Computed values

Formula; Symmetry; System; Functional; Result; experiment
CuGeLa3S7; P63, no. 173; -; HSE; "theoretical least direct gap 2.94 eV; theoretical band gap with spin-orbit coupling 2.69 eV"; band gap = 2.57 eV (hexagonal, approximate value)
Cu3Nb2O8; P-1, no. 2; -; r²SCAN+U; "nearest neighbours (Nb–O) 1.80 Å; nearest neighbours (Cu–O) 1.90 Å"; -
Ag3GaLa4; P4/mmm, no. 123; -; r²SCAN; "mean Bader charge (La) 1.28 e; mean Bader charge (Ag) -1.27 e; mean Bader charge (Ga) -1.33 e"; -
CoF6InNa; P-31c, no. 163; -; r²SCAN+U; "bulk over shear modulus 2.06; longitudinal sound speed 4.18 km/s; transverse sound speed 2.27 km/s; mean sound speed 2.53 km/s; Debye temperature 316 K; minimum lattice thermal conductivity 0.85 W/(m K)"; -
CsTe8Ti5; C2/m, no. 12; -; r²SCAN+rVV10; "mean Bader basin volume (Cs) 35.0 Å³; mean Bader basin volume (Ti) 11.6 Å³; mean Bader basin volume (Te) 36.5 Å³"; -
Br8In2SrU; P-1, no. 2; -; r²SCAN+U; theoretical band gap 1.2 eV; -
CuO6Pd2Pt; Cmmm, no. 65; -; r²SCAN+U; "interband ε2 (3 eV) 14; interband ε2 (5 eV) 4.2"; -
Ca5In2Sb6; Pbam, no. 55; Sb-121 Moessbauer spectrometry; r²SCAN+rVV10; mean isomer shift against InSb 0.57 mm/s; -
Mg5Pt4Y9; P4/mmm, no. 123; -; r²SCAN; "mean Bader basin volume (Y) 19.4 Å³; mean Bader basin volume (Mg) 26.3 Å³; mean Bader basin volume (Pt) 37.7 Å³"; -
Cu5MnPt2; Pbam, no. 55; -; r²SCAN; "mean Bader charge (Mn) 0.91 e; mean Bader charge (Pt) -0.84 e; mean Bader charge (Cu) 0.15 e"; -
Pd4Ag4Au; I4/mmm; -; r²SCAN; volume 16 Å³/atom; -
HfPt6Sc; P4/mmm, no. 123; -; r²SCAN; volume 16 Å³/atom; -
Ba2FeTeO6; I4/mmm; -; r²SCAN+U shifted to the HSE06 gap; "theoretical onset above band gap 2.02 eV; onset of direct absorption at 10 per μm 4.42 eV; direct absorption at 589 nm 0.00 per μm; efficiency of an ideal solar cell 0.5 μm thick by direct absorption 0.9 %"; -
ErRb2Se4Tm; P2/m, no. 10; -; r²SCAN+rVV10; mean electron mass 0.50 m_e; -
AuLa3Pd2; R-3c, no. 167; -; r²SCAN; energy of formation -0.8 eV/atom; -
LaNa2NpO6; P21/c, no. 14; -; r²SCAN; "electrons per atom (filled shells, La 5d) 1.1; band centre from the valence band top (filled shells, La 5d) -2.33 eV; electrons per atom (filled shells, La 4f) 0.2; band centre from the valence band top (filled shells, La 4f) -1.29 eV; electrons per atom (filled shells, Np 6d) 1.8; band centre from the valence band top (filled shells, Np 6d) -3.05 eV"; -
Hf5O2; C2/c; -; r²SCAN; theoretical band gap with spin-orbit coupling 0.00 eV; -
Rb2NaTiCl6; C2/m; -; HSE; sizes of the largest moments within atomic spheres (Ti) 0.82 μB; -
Ag3F2O; Pnma, no. 62; -; HSE; "sizes of the largest moments within atomic spheres (O) 0.35 μB; sizes of the largest moments within atomic spheres (Ag) 0.35 μB"; -
Ca2Cu2In; Immm, no. 71; -; r²SCAN; "interband ε2 (3 eV) 4.8; interband ε2 (5 eV) 5.5"; -
C4H8CuN2O4; P21/c, no. 14; -; r²SCAN+rVV10; "hole mass (along b) 6.0 m_e; hole mass (along [10−1]) 21 m_e"; -
AgSe2Sn; P4/mmm, no. 123; -; r²SCAN; energy of formation -0.3 eV/atom; AgSe2Sn (Fm-3m): formation enthalpy = -124.9 kJ/mol (298 K, saturated solid solution based on AgSe2Sn, extrapolated from 210-310 C, galvanic cell EMF)
Tl2NiPu3O12; C2/m; -; r²SCAN; "electron density of states mass 2.3 m_e; effective density of conduction states at 300 K 8.5e+19 per cm³; distance to the next conduction band of its spin 0.05 eV; distance to the conduction bottom of the other spin 0.34 eV; hole mass 3.8 m_e; hole density of states mass 2.7 m_e"; -
BCoRu2Zr; P4/mmm, no. 123; -; r²SCAN; resistivity times mean free path along worst axis 20.0 ×10⁻¹⁶ Ω m²; -